Simulation summary

Crystal & Case & Method & Remark & Initial-state O 1s core-level binding energy shift relative to the O average in the defect-free film [eV] & Initial-state contribution to the O 1s binding energy shift, referenced to the same atom with no defect present [eV] \\
\hline
amorphous InGaZnO4 & O atom (neighbours Ga at 1.91 Å (which has 5 O), Zn at 2.01 Å (5 O), In at 2.08 Å (4 O); 2.61 Å from the defect) at an O vacancy (charge 0; the missing O was bonded to 2 In, 1 Ga and 1 Zn; nearest metals In at 1.8 Å, Zn at 1.9 Å, Ga at 2.2 Å, In at 2.7 Å and Zn at 3.2 Å) & r2SCAN meta-GGA & not checked against measurements; a learned potential made the glass; with the core hole its sign may differ & -0.10 & 0.51 \\